{"formula": "Hf2Ni4ZnGa", "sg": "P-3m1", "case": "-1.6% uniaxial strain along [1-100]", "xc": "r2SCAN meta-GGA", "power reflection coefficient at 589 nm [%]": 47.66, "real refractive index (589 nm)": 2.650, "absorption index k at 589 nm": 2.633, "real refractive index (193 nm)": 1.464, "absorption index k at 193 nm": 2.256}
{"formula": "Ti4NiRh", "sg": "P4/mmm", "xc": "r2SCAN meta-GGA", "power reflection coefficient at 589 nm [%]": 61.54, "real refractive index (589 nm)": 3.638, "absorption index k at 589 nm": 4.040, "real refractive index (193 nm)": 0.874, "absorption index k at 193 nm": 2.405}
{"formula": "trigonal molybdenum chromium aluminum carbide Mo3CrAl2C2", "sg": "#156", "case": "+6.75% shear, axes [1-100] and [11-20]", "xc": "r2SCAN meta-GGA", "remark": "doubtful: two programs disagree under PBEsol", "power reflection coefficient at 589 nm [%]": 43.37, "absorption index k at 589 nm": 2.280}
{"formula": "Mn3B", "sg": "Pnma", "xc": "r2SCAN meta-GGA", "remark": "doubtful: two programs disagree under PBEsol", "power reflection coefficient at 589 nm [%]": 54.96, "absorption index k at 589 nm": 3.214, "absorption index k at 193 nm": 1.864}
{"formula": "tetragonal Mg4GaSn5 intermetallic", "sg": "#123", "case": "[110] axis strained uniaxially by +3%", "xc": "DFT (PBEsol)", "power reflection coefficient at 589 nm [%]": 74.99, "real refractive index (589 nm)": 2.530, "absorption index k at 589 nm": 5.292, "real refractive index (193 nm)": 0.205, "absorption index k at 193 nm": 1.948}
{"formula": "tetragonal Mn4NiGa5 intermetallic", "sg": "#123", "xc": "r2SCAN meta-GGA", "power reflection coefficient at 589 nm [%]": 49.66, "real refractive index (589 nm)": 3.062, "absorption index k at 589 nm": 2.798, "real refractive index (193 nm)": 1.763, "absorption index k at 193 nm": 2.757}
{"formula": "cubic Ti4B3C", "sg": "#221", "case": "constrained to the Hf4B3C lattice", "xc": "r2SCAN meta-GGA", "power reflection coefficient at 589 nm [%]": 42.38, "real refractive index (589 nm)": 2.749, "absorption index k at 589 nm": 2.243, "real refractive index (193 nm)": 1.274, "absorption index k at 193 nm": 2.309}
{"formula": "rhombohedral SrP2PtO6", "sg": "#148", "case": "constrained to the SrB2PtO6 lattice", "xc": "HSE06 hybrid DFT", "power reflection coefficient at 589 nm [%]": 15.49, "real refractive index (589 nm)": 2.298, "absorption index k at 589 nm": 0.000, "real refractive index (193 nm)": 2.329, "absorption index k at 193 nm": 1.526}
{"formula": "cubic W3Pb intermetallic", "sg": "#223", "case": "+1% (111) biaxial strain", "xc": "r2SCAN meta-GGA", "power reflection coefficient at 589 nm [%]": 54.92, "real refractive index (589 nm)": 4.556, "absorption index k at 589 nm": 3.092, "real refractive index (193 nm)": 1.892, "absorption index k at 193 nm": 2.337}
{"formula": "orthorhombic In3B3N4As2", "sg": "#38", "case": "constrained to the Ga3B3N4As2 lattice", "xc": "r2SCAN+D3(BJ)", "remark": "doubtful: the result may have an error that comes from the set-up or the analysis", "power reflection coefficient at 589 nm [%]": 16.68, "real refractive index (589 nm)": 2.291, "absorption index k at 589 nm": 0.410}
{"formula": "La2Ni4InSi3", "sg": "P-4m2", "xc": "TASK", "power reflection coefficient at 589 nm [%]": 48.65, "real refractive index (589 nm)": 2.472, "absorption index k at 589 nm": 2.684, "real refractive index (193 nm)": 1.752, "absorption index k at 193 nm": 1.970}
{"formula": "orthorhombic CrRhNi2 intermetallic", "sg": "#22", "xc": "DFT (PBEsol)", "remark": "doubtful: it relaxed to a cell whose proportions differ from the given one's by over 8%", "power reflection coefficient at 589 nm [%]": 74.96, "real refractive index (589 nm)": 3.591, "absorption index k at 589 nm": 6.024, "real refractive index (193 nm)": 0.882, "absorption index k at 193 nm": 2.046}
{"formula": "tetragonal Ta5Mn4Fe intermetallic", "sg": "#123", "case": "under 16 GPa", "xc": "DFT (PBEsol)", "power reflection coefficient at 589 nm [%]": 60.86, "real refractive index (589 nm)": 5.290, "absorption index k at 589 nm": 3.808, "real refractive index (193 nm)": 1.378, "absorption index k at 193 nm": 3.270}
{"formula": "tetragonal La5CoSn intermetallic", "sg": "#123", "case": "-3.6% (001) biaxial strain, out-of-plane dimension fixed", "xc": "DFT (PBEsol)", "power reflection coefficient at 589 nm [%]": 63.79, "real refractive index (589 nm)": 2.888, "absorption index k at 589 nm": 4.097, "real refractive index (193 nm)": 0.912, "absorption index k at 193 nm": 2.149}
{"formula": "trigonal hafnium tantalum tungsten nitride Hf3Ta2WN6", "sg": "#156", "case": "[11-20] axis strained uniaxially by +1.5%", "xc": "r2SCAN meta-GGA", "power reflection coefficient at 589 nm [%]": 40.69, "real refractive index (589 nm)": 3.031, "absorption index k at 589 nm": 2.048, "real refractive index (193 nm)": 2.543, "absorption index k at 193 nm": 1.570}
{"formula": "A7 elemental phosphorus", "case": "-3% (0001) biaxial strain", "xc": "rev-vdW-DF2", "power reflection coefficient at 589 nm [%]": 57.91, "real refractive index (589 nm)": 4.547, "absorption index k at 589 nm": 3.528, "real refractive index (193 nm)": 1.064, "absorption index k at 193 nm": 3.094, "lab value": "unstrained P (white, I-43m): refractive index = 2.144 (at 589 nm, 298 K)"}